First-principles data

| Formula | Space group | System | Method | Remark | Result |
|---|---|---|---|---|---|
| unsupported (100) nanosheet comprising 6 cationic layers of m-HfO<sub>2</sub> (P21/c) | - | both in-plane lattice parameters strained by +1.5%, bare faces | PBEsol on r2SCAN+rVV10 geometries | not checked against measurements | E<sub>surf</sub> (mean of both faces, relative to the equally strained crystal) 1.76 J/m²; total energy referenced to the zero-strain bulk monoclinic phase (space group P21/c) 530.2 meV per cation; energy of the equally strained parent crystal relative to the unstrained bulk monoclinic (P21/c) phase 17.3 meV per cation; magnitude of the vacuum potential step across the slab 0.00 eV |
| single Ti adatom on the Ni(111) surface | - | - | r2SCAN+rVV10 | this method missed its lab check on metal adatoms | E<sub>b</sub> of the adatom relative to the free atom (negative = bound) -4.933 eV |
| bare Ru(0001) | - | surface Ru atom (bonded to 9 Ru, and to N and Mo of the adsorbate; 0.2 Å above the adsorbate-free surface's top heavy atom; one of 3 alike) beside intact adsorbed Mo(NMe2)4, coverage 0.99 per nm² | RPBE ΔSCF on r2SCAN+rVV10 geometries | its lab check passed, but had no case like this | binding energy E<sub>b</sub> of the ruthenium 3d5/2 level with respect to the Fermi energy after calibration to one experimental line 279.98 eV; E<sub>B</sub>(Ru 3d5/2) − E<sub>B</sub>(substrate Ru 3d5/2) -0.02 eV |
| clean molybdenum (110) surface | - | reaction HCOOH → O2CH* + H* (by O-H scission), cell footprint 1.12 nm² | rev-vdW-DF2//r2SCAN+rVV10 | not checked against measurements | reaction energy from the separated reactants to the adsorbed products, with the surface annealed -2.85 eV |
| the gas-phase dissociation RhCl(PF3)2 → Rh(PF3)2 + Cl | - | - | ωB97M-V//ωB97X-D3(BJ) | not checked against measurements | bond dissociation energy at 0 K 3.64 eV |
| cubic BAs | F-43m | interstitial N | G0W0 from r2SCAN + r2SCAN relaxation energies | a lower state may be missing; not converged with the cell's size; not checked against measurements | charge-state transition level (1+/0) referenced to the VBM 0.81 eV; charge-state transition level (0/1-) referenced to the VBM 1.13 eV |
| amorphous gallium zinc oxide (1:1 Ga:Zn) with one O replaced by Cl | - | on a threefold-coordinated O site with Ga (1.84, 1.89 Å) and Zn (1.91 Å) neighbors in the pristine host | HSE06 (relaxed in HSE06) | a learned potential made the glass; not checked against measurements; one site in one model; includes a lasting rearrangement of the glass | charge-state transition level (1+/1-) under the CBM 0.10 eV |
| InGaZnO4 | P2/m | vacancy of Ga next to a vacancy of O, with its cations ordered, on the O site with 2 Ga + 2 Zn neighbours at a mean 2.03 Å, net spin 1 μB at charge +2 and 2 μB at charge +1, in a metastable form at charge +1 | DD-r2SCAN | one charge is never the lowest (negative U) | configuration-coordinate difference ΔQ between the q = +2 and q = +1 equilibrium geometries 4.98 amu^½ Å; largest atom displacement on changing charge state, +2/+1 0.39 Å |
| 4H-SiC | P63mc | F on C's site, 4H polytype, charge -1, on the C site with 4 Si at 1.88 to 1.90 Å | DFT-r2SCAN | such values missed their lab check; the frozen core may make Si's shifts 10 to 20% too large | defect-induced change in the 2p binding energy of one silicon atom 4.3 Å from the center of the defect (initial-state model, relative to the perfect crystal) -0.45 eV; initial-state chemical shift of the Si 2p binding energy with respect to the defect-free host, averaged over 2 atoms located 4.7 Å from the center of the defect -0.38 eV |
| Si(110), with one H on each top Si atom, after replacing 7.2 H per nm² by Cl | - | removal of one surface atom as SiCl2(g), 1.25 nm² cell | RPBE//r2SCAN+rVV10 | not checked against measurements; an upper bound | lowest removal energy found among the sites, with any ligands supplied by the surface 2.21 eV |
| alpha-gallium nitride | - | Ge substitutional on N (Ge<sub>N</sub>), charge +2, spin 3/2, about C3v symmetry, nucleus: Ga with 4 N at 1.92 to 1.96 Å, 5.0 Å from the atom with the most spin, mean of 6 alike | DD-PBE0 on HSE06 geometries | the isotropic part lacks core polarization | ⁶⁹Ga isotropic hyperfine coupling 3.64 MHz; ⁶⁹Ga anisotropic hyperfine parameter b (A∥ = a + 2b) 1.40 MHz |
| O-deficient site (V_O) with 2 H added, close to the a-Al<sub>2</sub>O<sub>3</sub>/a-InGaZnO<sub>4</sub> interface | - | z = 0.7 Å into amorphous InGaZnO<sub>4</sub>, with z = 0 at interface 2 | DFT-HSE06 | one site in one model; a lower structure may be missing; the passivant doesn't stay bonded at the defect; an unsure charge correction; its depth differs with its charge; includes a wider rearrangement of the stack; not checked against measurements | interstitial-H binding energy (positive if bound) relative to 2 separate H_i 4.7 Å into amorphous InGaZnO<sub>4</sub>, Fermi energy at the a-InGaZnO<sub>4</sub> VBM -0.21 eV; H binding energy, positive when bound, referenced to 2 separate H_i 4.7 Å into a-InGaZnO<sub>4</sub>, E<sub>F</sub> at mid-gap of a-InGaZnO<sub>4</sub> -0.21 eV; dissociation energy into 2 separate interstitial H atoms 4.7 Å into amorphous InGaZnO<sub>4</sub> (positive if bound), Fermi level at the conduction band minimum of amorphous InGaZnO<sub>4</sub> -0.21 eV |